Computed values

formula & symmetry & system & functional & remark & result \\
\hline
GdScO$_{3}$ & Pnma & +3% [100] uniaxial strain & SevenNet-l3i5 (machine-learned potential) & - & strain energy 7.419 meV atom⁻¹; uniaxial stress σ (positive in tension) 6.217 GPa \\
La2YCu3O6 & C2/m & - & DFT-PBEsol & - & static relative permittivity 12.3 \\
ordered In$_{0.5}$Ga$_{0.5}$As & Pmm2 & - & DFT-r2SCAN & doubtful & average electron speed at the Fermi level 10.74 10⁵ m/s \\
Mn$_{3}$Te$_{4}$ & R$\bar{3}$m & - & rev-vdW-DF2+SOC & - & net magnetic moment μ 1.79 μB per atom \\
tetragonal Ag$_{2}$CdI$_{4}$ & I$\bar{4}$2m & (100) biaxial strain, ε = -1.2% & GFN1-xTB (tight binding) & - & strain energy 0.527 meV atom⁻¹; mean in-plane normal stress in the tension-positive convention -0.190 GPa \\
Zr$_{2}$VFe$_{3}$ & R$\bar{3}$m & - & DFT (LDA) & doubtful: it relaxed to a cell whose proportions differ from the given one's by over 8% & net magnetic moment μ 0.18 μB per atom \\
Sr$_{3}$AsClBr$_{2}$ & P4/mmm & - & DFT-PBEsol & - & lowest optical phonon frequency at Γ (imaginary shown as negative) 26.77 cm⁻¹; one-third of the trace of the high-frequency dielectric tensor 4.807; long-wavelength refractive index n$_{∞}$ averaged over polarisation directions 2.192 \\
BaCaZn$_{2}$Sn$_{2}$ & P$\bar{3}$m1 & - & PET-OMat-S (machine-learned potential) & - & average volume per atom 28.0 Å^3/atom \\